transition-state theory on rev-vdW-DF2//r²SCAN+rVV10 (no better than guessing on published processes) gives the initial uptake of tricarbonyl(trimethylenemethane)ruthenium after the inhibitor N,N-dimethylaniline (100 Pa; a full layer wherever it stays) on pair of bare Ru(0001) and, as its reference, amorphous SiO2 with 4.1 OH/nm² (precursor partial pressure 10 Pa) (remark: this method missed its lab check on sticking probabilities; first steps on ideal surfaces, not a film's selectivity; one patch of a glass that a learned potential made; the limits are for a further step that takes 1 s or no time; the reference surface relaxed to a lower form; the slab has a lower form; this approach missed its lab check on selectivity; uptake on Ru(0001) is rough) a lower limit of log10 of the uptake-rate ratio Ru(0001)/SiO2 at 250 °C of -6.7, a lower limit of log10 of the uptake-rate ratio Ru(0001)/SiO2 at 350 °C of -5.5, a log10(uptake rate on Ru(0001) / uptake rate on SiO2) at 250 °C, upper limit of -4.3 and a log10(uptake rate on Ru(0001) / uptake rate on SiO2) at 350 °C, upper limit of -1.5.